Q: What does DFT-r2SCAN give for La$_{3}$NiSn$_{3}$ (C2/m)?
A: The net spin moment (with spin-orbit coupling) is 0.97 μB per formula unit.

Q: What does DFT-r2SCAN give for Hf$_{3}$ZrV$_{8}$ (P3m1)?
A: The net spin moment (with spin-orbit coupling) is 3.72 μB per formula unit.

Q: What does DFT-r2SCAN give for Rb$_{5}$Au$_{2}$I (I4/mcm)?
A: The net spin moment (with spin-orbit coupling) is 0.78 μB per formula unit.

Task: estimate the DFT-r2SCAN result for HfZr$_{2}$Ir (I$\bar{4}$2m).
Answer: net spin moment (with spin-orbit coupling) 0.27 μB per formula unit